PBEsol on HSE06 geometries run on 4H-silicon carbide, F_C–Al_Si center, 4H polytype, charge +1, spin 1/2, on the hexagonal site of Si and the quasi-cubic site of C, about Cs symmetry (remark: this charge is never the stable one) finished: summed spin population Σρ(Al) = 0.03 electrons, summed spin population Σρ(C) = 0.24 electrons, summed spin population Σρ(F) = 0.11 electrons, summed spin population Σρ(Si) = 0.62 electrons
r²SCAN on HSE06 geometries run on α-alumina, Mg_Al–C_O center, charge -1, spin 1, about C1 symmetry finished: summed spin population Σρ(Al) = 0.12 electrons, summed spin population Σρ(C) = 1.48 electrons, summed spin population Σρ(Mg) = 0.05 electrons, summed spin population Σρ(O) = 0.35 electrons